Computed values

1. Tl4As3Bi (Amm2): r2SCAN heat of formation 0.11 eV/atom
2. Rh3Al intermetallic (P4/mbm), cell parameters taken from Pd3Al: HSE06 density of states within about 0.4 eV of the Fermi energy 0.567 states/eV per atom
3. Sc4InGaN6 (scandium indium gallium nitride) (C2/m): PBEsol average electron effective mass 0.41 m₀
4. ordered CuInS1.5Te0.5 (C2): r2SCAN+SOC heat of formation -0.56 eV/atom
5. ClHSZr (R3m), ε_[1-100] = -2.4%, uniaxial: rVV10 (remark: without LO-TO splitting) highest Γ-point phonon frequency 1380 cm⁻¹
6. NaAlSe2 (sodium aluminum selenide) (C2): LDA calculated bandgap energy 2.52 eV
7. Nb2Ru intermetallic (P-3m1), cell parameters taken from Hf2Ru: MACE-MPA-0 (machine-learned potential) (remark: without LO-TO splitting) highest Γ-point phonon frequency 196 cm⁻¹
8. RbBrF6 (R-3m), +3% biaxial strain in the (10-10) plane, other dimensions held: PET-OMat-S (machine-learned potential) total energy per atom referenced to zero strain 2.840 meV per atom, half-trace of the in-plane stress tensor (compression negative) 0.757 GPa
9. Ti3Rh intermetallic (Pm-3m): HSE06 (remark: without LO-TO splitting) highest Γ-point phonon frequency 313 cm⁻¹
10. rock-salt YS (Fm-3m): LDA density of states within about 0.4 eV of the Fermi energy 0.408 states/eV per atom
11. Rh3Si (I4/mcm): PET-OMAD-S (machine-learned potential) mean atomic volume 13.1 Å3/atom
12. La3InS (lanthanum indium sulfide) (Pm-3m): PBEsol min. optical phonon freq. at Γ (imag. as negative) 40.72 cm⁻¹
13. As5GaSb4 (Cm): LDA heat of formation 0.09 eV/atom
14. Hf3N4 (hafnium nitride) (C2/m), biaxially strained by -1.5% in the (001) plane: PET-OMat-S (machine-learned potential) total energy per atom referenced to zero strain 7.439 meV per atom, half-trace of the in-plane stress tensor (compression negative) -6.152 GPa
15. PtAl7 intermetallic (C2/m): AM05 mean atomic volume 15.4 Å3/atom
16. ZrTiSnTe6 (P3m1): r2SCAN+D3(BJ) min. optical phonon freq. at Γ (imag. as negative) 17.29 cm⁻¹